* HfO2 (Pca21, orthorhombic), silicon-hydrogen pair (Si_{Hf}–H_{i}), charge 0, spin 1/2, about C1 symmetry, nucleus: O with 1 Si at 1.64 Å and 2 Hf at 2.19 to 2.21 Å, 1.64 Å from the atom with the most spin: hybrid DFT (HSE06) (remark: this charge is never the stable one; the electron may be partly the host's own) isotropic ¹⁷O hyperfine coupling a -58.3 MHz, axial ¹⁷O hyperfine coupling b (A∥ = a + 2b) -12.6 MHz, net spin on the atom (in its Voronoi cell) 0.073 electrons, net s spin on the atom (in its PAW sphere) 0.007 electrons, net p spin on the atom (in its PAW sphere) 0.057 electrons